{"compound": "Al2 Ga2 S5 Se1", "space_group": "C2", "system": "biaxially strained by +1.5% in the (001) plane", "method": "DFT-HSE06", "calculated Eg (direct) [eV]": 2.222, "hole conductivity effective mass (directional harmonic mean) [m_e]": 0.644, "elastic strain energy [meV/atom]": 5.258, "average of the two in-plane principal stresses (tension taken as positive) [GPa]": 3.047}
{"compound": "Al1 Ga2 Hf1 Zn3", "space_group": "C2/c", "method": "DFT-HSE06", "N(E) within ~0.4 eV of EF [states/eV per atom]": 0.217}
{"compound": "Ga1 O4 V1", "space_group": "Cmcm", "system": "uniaxial ε_[100] = +1.5%, ε⊥ = 0", "method": "TASK", "calculated band gap Eg [eV]": 3.90}
{"compound": "ordered InTe0.5Se0.5", "space_group": "Fmmm", "method": "evGW0@r²SCAN", "calculated Eg (direct) [eV]": 0.617}
{"compound": "Bi3 Sb2 Sc1 Se9", "space_group": "P3m1", "method": "MACE-MPA-0+D3(BJ) (machine-learned potential)", "cell volume per atom [Å3/atom]": 26.8}
{"compound": "Mg2SO4", "space_group": "P2/c", "method": "DFT-r2SCAN", "remark": "doubtful", "conduction-band effective mass [m_e]": 0.57}
{"compound": "Se3Te2", "space_group": "Cc", "system": "+3.6% biaxial strain in the (001) plane", "method": "rev-vdW-DF2", "conduction-band effective mass [m_e]": 0.44}
{"compound": "Ir3 Pt5", "space_group": "P4/mmm", "method": "SevenNet-l3i5 (machine-learned potential)", "heat of formation [eV/atom]": 0.03}
{"compound": "As2 S3", "space_group": "P-1", "system": "biaxially strained by +1% in the (001) plane", "experimental value": "unstrained As2 S3 (amorphous, glass): band gap = 2.5 eV", "method": "HSE06+D3", "calculated band gap Eg [eV]": 2.81}
{"compound": "Ir1 Sb1", "space_group": "Fm-3m", "method": "PET-MAD-S 1.6 (machine-learned potential)", "cell volume per atom [Å3/atom]": 20.1}
{"compound": "Li4 Ni1 Pt1 Se4", "space_group": "Cm", "method": "SevenNet-l3i5 (machine-learned potential)", "G_VRH [GPa]": 9.39, "E_Hill [GPa]": 25.99, "Poisson's ratio (Voigt–Reuss–Hill average)": 0.384, "polycrystalline longitudinal elastic wave velocity vl [km s⁻¹]": 3.005, "shear sound speed (polycrystalline) [km s⁻¹]": 1.306, "Debye temperature (elastic) [K]": 167.5}
{"compound": "Co1 Mn1 Ni2", "space_group": "I4/mmm", "method": "PBEsol+DMFT", "largest paramagnetic-state d-shell local moment at long times [μB]": 2.947, "maximum instantaneous local moment of a d shell [μB]": 3.274}